DFT results

We ran r2SCAN meta-GGA on an In atom (bonded to 5 O; 3.60 Å from the defect) at interstitial H (charge -1; as H on metal; nearest metals Ga at 1.7 Å, Zn at 1.7 Å, Zn at 2.8 Å, Ga at 3.1 Å and Zn at 3.2 Å) in amorphous InGaZnO4 (remark: such values missed their lab check, which had only other elements; a learned potential made the glass; usually not the lowest form at this charge) and found that its quadrupole coupling C_Q of ¹¹⁵In is -285 MHz and its field-gradient asymmetry η is 0.71.